{"formula": "cubic TaIrCu4", "sg": "#216", "xc": "DFT (r2SCAN)", "remark": "doubtful", "electrical resistivity at 300 K [uOhm cm]": 29.9}
{"formula": "HfV3Ga2C2", "sg": "P3m1", "case": "on the lattice of HfV3Al2C2", "xc": "DFT (r2SCAN)", "electrical resistivity at 300 K [uOhm cm]": 37.1}
{"formula": "RuAl4", "sg": "P-6m2", "case": "on the lattice of AgAl4", "xc": "DFT-PBEsol", "electrical resistivity at 300 K [uOhm cm]": 10.4}
{"formula": "orthorhombic Ca2AuNi2", "sg": "#71", "xc": "DFT-PBEsol", "electrical resistivity at 300 K [uOhm cm]": 13.1}
{"formula": "rhombohedral YCuZnAl", "sg": "#160", "case": "constrained to the CaCuZnAl lattice", "xc": "DFT-PBEsol", "electrical resistivity at 300 K [uOhm cm]": 27.8}
{"formula": "trigonal TaVCSi", "sg": "#164", "xc": "DFT-PBEsol", "electrical resistivity at 300 K [uOhm cm]": 24.5}
{"formula": "La4SiGeS2", "sg": "I-4m2", "xc": "DFT-PBEsol", "remark": "doubtful", "electrical resistivity at 300 K [uOhm cm]": 87.1}
{"formula": "cubic CaCdAl4", "sg": "#216", "xc": "DFT (r2SCAN)", "remark": "doubtful: two programs disagree under PBEsol", "electrical resistivity at 300 K [uOhm cm]": 23.7}